Q: What does r2SCAN give for grain-boundary diffusion of Ti in the fcc Rh Σ5 (001) twist boundary (remark: this method missed its lab check; may depend on the cell's width)?
A: The migration barrier of the Ti interstitial or interstitialcy (along [310]) is 0.75 eV and the migration barrier of the Ti interstitial or interstitialcy (along [-130]) is 0.75 eV.